With DFT (r2SCAN), we obtain for GaAs (001) contacted by NiSi a specific interface energy γ$_i$ of 1.46 J m⁻².

With r2SCAN+rVV10, we obtain for Fm-3m LiBr(100) on I41/amd HfSiO4(101) a W$_{sep}$ of 0.96 J m⁻², a shortest interatomic distance across the interface of 1.83 Å and an interface dipole potential of 1.14 eV.

Calculations on a-HfSiO$_4$ with a largely disordered Ba metal gate, interfacial oxygen 7 nm⁻² with DFT (r2SCAN) (remark: a learned potential made the glass; this method failed its lab check) yield a metal gate effective work function of 3.467 eV.

With r2SCAN+rVV10, we obtain for Sn(100) on HfO2(111) (baddeleyite structure) an interface spacing of 2.28 Å.

With r2SCAN+rVV10, we obtain for PtCoO$_2$ (01$\bar{1}$2) [R$\bar{3}$m] grown on HfH$_2$ (101) [I4/mmm] a W$_{sep}$ of 2.85 J m⁻², a shortest interatomic distance across the interface of 1.70 Å and a work function difference (PtCoO$_2$ minus HfH$_2$) of 1.37 eV.

Calculations on Sn (100) deposited on NaF (110) (rock salt structure) with r2SCAN+rVV10 yield an interface spacing of 2.81 Å.

With r2SCAN with hybrid band edges, we obtain for the a-Al$_{0.8}$Nd$_{0.2}$O$_{1.5}$/4H-SiC interface (remark: a learned potential made the glass; this method failed a lab check: barrier for electrons; 4f levels left out) a conduction band offset (Al$_{0.8}$Nd$_{0.2}$O$_{1.5}$ relative to 4H-SiC) of 0.90 eV.

With r2SCAN+rVV10 with HSE06 band edges, we obtain for a Ca$_4$Sb$_2$O (001) [I4/mmm]/CdTe (100) [F$\bar{4}$3m] stack a valence band offset (Ca$_4$Sb$_2$O relative to CdTe) of 0.45 eV and a conduction band offset (Ca$_4$Sb$_2$O relative to CdTe) of 0.53 eV.

With r2SCAN+rVV10, we obtain for Pm-3n Nb3Te(110) on Pnnm PtO2(010) (remark: this method failed a lab check: work of separation) a W$_{sep}$ of 9.48 J m⁻².

Calculations on GaAs0.8125Sb0.1875/Ge on Ge(110) with HSE06+SOC yield a valence band offset (GaAs$_{0.8125}$Sb$_{0.1875}$ relative to Ge) of -0.268 eV, a computed band gap E$_g$ of GaAs$_{0.8125}$Sb$_{0.1875}$ of 1.043 eV and a computed band gap E$_g$ of Ge of 0.716 eV.

Calculations on the a-Ti$_{0.5}$Y$_{0.5}$O$_{1.27}$N$_{0.32}$/4H-SiC interface with DFT (r2SCAN) (remark: a learned potential made the glass) yield a volumetric mass density of the gate dielectric of 4.466 g/cm³ and a high-frequency dielectric constant of the insulator of 4.835.

Calculations on Mo (110) deposited on CaF$_2$ (111) (fluorite structure) with r2SCAN+rVV10 (remark: this method failed a lab check: a work of adhesion's change between two substrates) yield a W$_{sep}$ of 0.57 J m⁻², a work of adhesion (capped at twice the metal surface energy) of 0.57 J m⁻² and an angle of contact of 146 deg.

Calculations on diamond (111) contacted by TiGe$_2$ with r2SCAN with HSE06 band edges (remark: this method failed its lab check) yield an electron injection barrier of 4.04 eV and a hole injection barrier of 1.25 eV.

Calculations on Pd(001) contact on GaAs(001) with Ga replaced by Zn at the interface (at a coverage of 0.78 × 10¹⁴ atoms cm⁻²) with DFT (r2SCAN) (remark: an idealized interface; this method failed its lab check on Si and Ge) yield a Schottky barrier height change for electrons relative to the clean interface of 0.16 eV.

With r2SCAN with HSE06 band edges, we obtain for CdZnTe$_2$ (001) contacted by Yb$_3$Si$_5$ (remark: this method failed a lab check: a barrier's change between two contacts on one III–V crystal; this method failed a lab check: a barrier's change between two nitrides or other such compounds on Si or Ge) an electron injection barrier of 0.28 eV and a hole injection barrier of 1.20 eV.

Calculations on W (110) [Im$\bar{3}$m] grown on AlP (110) [F$\bar{4}$3m] with r2SCAN+rVV10 yield a shortest interatomic distance across the interface of 2.44 Å and an interface dipole potential of 0.57 eV.